formula  symmetry  case  theory  remark  result
InGaZnO4  P2/m  Sn on In's site next to a vacancy of Zn, an ordered alloy  HSE06  the host may rearrange around Sn_In–v_Zn(+1); Sn_In–v_Zn can rearrange into a lower defect; the host may rearrange around v_Zn(0)  binding energy Eb for (Sn_In–V_Zn)• formed from Sn_In• + V_Zn× (> 0 is attractive) 0.08 eV
wurtzite GaN  P63mc  Cd on Ga's site next to Li on Ga's site  HSE06  -  binding energy Eb for (Cd_Ga–Li_Ga)′′ formed from Cd_Ga′ + Li_Ga′ (> 0 is attractive) -0.13 eV; binding energy Eb for (Cd_Ga–Li_Ga)′′′ formed from Cd_Ga′ + Li_Ga′′ (> 0 is attractive) -0.95 eV